Simulation summary

GaN (gallium nitride), Fe in an interstitial position, charge +3, spin 5/2, about C3v symmetry, nucleus: Ga with 4 N at 1.93 to 1.99 Å, 3.87 Å from the atom with the most spin, mean of 3 alike by HSE06 hybrid DFT (remark: the isotropic part lacks core polarization) -> principal ⁶⁹Ga hyperfine value (smallest in size) -1.72 MHz, principal ⁶⁹Ga hyperfine value (middle in size) -2.50 MHz, principal ⁶⁹Ga hyperfine value (largest in size) -2.88 MHz
monoclinic gallium oxide, O vacancy complexed with N incorporated on the O sublattice, charge +2, spin 1/2, on the O site with 4 Ga at a mean 2.01 Å and the O site with 3 Ga at a mean 1.87 Å, about C1 symmetry, nucleus: Ga with 6 O at 1.92 to 2.09 Å, 3.43 Å from the atom with the most spin by HSE06 hybrid DFT (remark: the isotropic part lacks core polarization) -> principal ⁶⁹Ga hyperfine value (smallest in size) -5.36 MHz, principal ⁶⁹Ga hyperfine value (middle in size) -6.50 MHz, principal ⁶⁹Ga hyperfine value (largest in size) -6.51 MHz